Computed values

According to DFT-r2SCAN, an In atom (bonded to 6 O; 3.93 Å from the defect) at an O vacancy holding one H (charge +1; as H on metal; the missing O was bonded to 3 In; nearest metals In at 1.9 Å, In at 2.2 Å, In at 2.3 Å, Ga at 2.9 Å and Ga at 3.5 Å) in amorphous InGaZnO$_4$ quenched at 3 K/ps (remark: such values missed their lab check, which had only other elements; a learned potential made the glass) has a ¹¹⁵In nuclear quadrupole coupling constant (C_Q) of -137 MHz and an EFG asymmetry parameter η of 0.59. According to DFT-r2SCAN, the (100) twin interface in beta-Ga$_2$O$_3$ (remark: not checked against measurements) has a work of separation of the interface of 1.34 J/m2. At the DFT-r2SCAN level, Mg on W's site in amorphous WN (mean over sites) (remark: not checked against measurements; a learned potential made the glass; only 2 sites gave a value; sites were chosen for an easy hop of the host's atom) shows an attractive interaction energy with a neighbouring W vacancy (negative if repulsive) of 0.09 eV. According to PBE0-D3(BJ), the gas-phase reaction CH3CH(CH3)NC(CH3)NC(CH3)CH3 → CH3C(CH3)NC(CH3)N + CH3CHCH3 (remark: not checked against measurements) has a reaction enthalpy Δ$_r$H at T = 298 K of 306.3 kJ/mol and a ΔS$_{reaction}$ (T = 298 K, P = 1 bar) of 208 J/(mol K).